Compound, Symmetry, System, Functional, Remark, Result, lab value
Zr8O2N3, C2/m, -, r²SCAN, -, heat of formation -1.80 eV per atom, -
Be2MgAs2, P-3m1, "temperature: 300, grain: 20, mass of: Be, mass: 24.3", "Boltzmann equation in r²SCAN, with Be's mass set to 24.3", -, "coherence fraction κ_C/(κ_P + κ_C) at 300 K from r2SCAN BTE calculations with one element's mass modified 2.32 %; Γ_4ph/Γ_total of heat-carrying phonons at 300 K (r2SCAN, BTE, mass of one element changed) 8.9 %; Λ_50 at 300 K (phonon BTE, r2SCAN, mass of one element changed) 18.0 nm; a-axis lattice thermal conductivity κ_lat at 300 K with mass substitution on one element (r2SCAN, phonon BTE) 9.33 W/m·K; phonon thermal conductivity along the b axis at T = 300 K from r²SCAN Boltzmann transport calculations with the mass of one atomic species modified 9.33 W/m·K; phonon thermal conductivity in the c direction at 300 K from the BTE with r2SCAN force constants and one element assigned a different mass 5.53 W/m·K", -
Ga6As, R-3m, -, r²SCAN, -, shear modulus μ 36 GPa; Young modulus 88 GPa, -
SnHgAg2Te4, I-42m, -, HSE06+D3, -, computed energy gap 0.38 eV, -
FeAsS, P21/c, -, "HSE06, with r²SCAN's spin-orbit correction", -, computed band gap energy E_g of the photodiode material 1.30 eV, -
SnP2Se6, R3, -, Boltzmann equation in r²SCAN+rVV10, relaxed again to a c axis 10% shorter than its try's, "off-diagonal share of the lattice thermal conductivity at 300 K from r2SCAN Boltzmann transport 3.01 %; lattice thermal conductivity anisotropy ratio κ_max/κ_min at 300 K (BTE, r2SCAN) 3.61; κ_lat along the lowest-conductivity axis (T = 300 K, BTE, r²SCAN) 0.80 W/m·K; ⟨Γ/ω⟩ (phonon BTE, r2SCAN, 300 K) 1.53 %; directionally averaged lattice thermal conductivity κ_L at 300 K from the r2SCAN phonon BTE 2.19 W/m·K", -
Nb2ZrH6, Immm, (001) surface plane, r²SCAN+rVV10, -, surface energy per unit area 1.94 J/m2, -
Zn2GeS4, I-42m, -, r²SCAN, without LO-TO splitting, maximum zone-center phonon frequency (no LO-TO splitting) 392 cm⁻¹, -
TiMoP3O12, Cc, -, r²SCAN, -, net magnetic moment μ 0.06 μB per atom, -
AlCdCuTe3, Cc, -, r²SCAN, -, volume per atom 29.8 Å3/atom, -
Ti12Zr6O, R-3m, (10-12) surface plane, r²SCAN, -, surface energy per unit area 2.02 J/m2, -
AuPrSb2, P4/nmm, -, optB86b-vdW, -, mass density 9.52 g cm⁻³; energy relative to competing phases 21 meV/atom; density of states at the Fermi level 0.34 per eV per atom, -
pyrochlore Ti2La2O7, -, -, r²SCAN, -, mass density 5.69 g cm⁻³; energy relative to competing phases 62 meV/atom; cohesive energy (E_coh) 6.95 eV per atom, Ti2La2O7 (P21): density = 5.6 g/cm³
CdZn4Se4S, Imm2, temperature: 300, PBEsol, -, lattice thermal conductivity κ_l parallel to c at T = 300 K from Boltzmann transport calculations with the PBEsol functional 9.90 W/m·K, -
HgLa3O2, Immm, -, r²SCAN, -, net magnetic moment μ 0.00 μB per atom, -
La9In3C2, P4/mmm, -, r²SCAN, -, net magnetic moment μ 0.00 μB per atom, -